Computed values

VCoGe [F-43m] by LDA => energy difference ΔE with respect to the P4/nmm phase -359.9 meV/atom
HfZrAg [P4/mmm] by RPA@r²SCAN => energy difference ΔE with respect to the P4/nmm phase -7.40 meV/atom
Zr2Si [P-62m] by PET-MAD-S 1.6 (machine-learned potential) => energy difference ΔE with respect to the P4/nmm phase -68.94 meV/atom
FeAlGe [P42/mmc] by AM05 (remark: doubtful: it includes the strain energy of another functional's geometry) => energy difference ΔE with respect to the P4/nmm phase 79.24 meV/atom
VPO5 [P4/nmm], started as P4/n by LAK => energy difference ΔE with respect to the P4/nmm phase 0.01 meV/atom
NaCl-type ZrS by PET-OMat-S (machine-learned potential) => energy difference ΔE with respect to the P4/nmm phase 98.27 meV/atom
PbO [F-43m] by RPA@r²SCAN => energy difference ΔE with respect to the P4/nmm phase 301.6 meV/atom
In2AsSb [P4/nmm], started as Pmmn by TPSS (remark: doubtful: it includes the strain energy of another functional's geometry) => energy difference ΔE with respect to the P4/nmm phase -0.06 meV/atom
CoPdAs [F-43m] by r²SCAN+rVV10 (remark: doubtful: it includes the strain energy of another functional's geometry) => energy difference ΔE with respect to the P4/nmm phase 241.2 meV/atom
CoNi [Pm-3m] by LDA (remark: doubtful: it includes the strain energy of another functional's geometry) => energy difference ΔE with respect to the P4/nmm phase 200.2 meV/atom
HfMoNb [I4mm] by PET-OMAD-S (machine-learned potential) => energy difference ΔE with respect to the P4/nmm phase -3.13 meV/atom
EuSe2 [I4/mmm] by OFR2 (remark: doubtful: it includes the strain energy of another functional's geometry) => energy difference ΔE with respect to the P4/nmm phase 12.81 meV/atom